Calculated properties

| crystal | space group | theory | E_form [eV per atom] |
|---|---|---|---|
| K2CuVSe2S2 | C2/c | r²SCAN | -1.13 |
| Rb3ReO5 | P3121 | r²SCAN0 | -1.88 |